DFT results

| Formula | Space group | System | Method | Remark | Work function φ [eV] |
|---|---|---|---|---|---|
| TiSi2-type RuAl2 (010) | - | d_slab = 8.0 Å | HSE03 | - | 4.90 |
| tetragonal Y4NbN5 (110) | #79 | d_slab = 10.6 Å | r²SCAN+SOC | - | 2.22 |
| tetragonal Ta6VFe (100) | #139 | d_slab = 8.9 Å | GAM | - | 4.50 |
| tetragonal HfTa4Nb5 (110) | #123 | d_slab = 9.3 Å | hybrid DFT (HSE06) | - | 4.77 |
| rock-salt UAs (001) | - | d_slab = 14.2 Å | DFT (PBEsol) | - | 3.62 |
| cubic MoCr (110) | #221 | d_slab = 6.3 Å | DFT (PBEsol) | - | 4.80 |
| orthorhombic Ta6RhPt5 (001) | #71 | d_slab = 11.8 Å | SCAN+rVV10 | - | 4.70 |
| rhombohedral CsCO3 (11-20) | #167 | d_slab = 11.9 Å | DFT (r2SCAN) | - | 6.11 |
| hexagonal TiCoAl (10-10) | #189 | d_slab = 8.0 Å | DFT (PBEsol) | - | 4.41 |
| rhombohedral Nb2GaC (11-20) | #166 | d_slab = 6.2 Å | DFT (PBEsol) | - | 3.69 |
| tetragonal LaScRhSi2 (100) | #119 | d_slab = 4.2 Å | DFT (PBEsol) | - | 2.77 |
| tetragonal Ti4NbRu5 (110) | #123 | d_slab = 4.3 Å | hybrid DFT (HSE06) | - | 4.42 |
| monoclinic CoGe2 (100) | #12 | d_slab = 7.2 Å | DFT (r2SCAN) | - | 4.69 |
| tetragonal VPd7 (100) | #139 | d_slab = 3.9 Å | r²SCAN+rVV10 | - | 4.92 |
| trigonal NbW2 (10-10) | #164 | d_slab = 3.9 Å | DFT (PBEsol) | - | 4.45 |
| tetragonal PdAuAl4 (101) | #123 | d_slab = 3.4 Å | hybrid DFT (HSE06) | doubtful | 4.27 |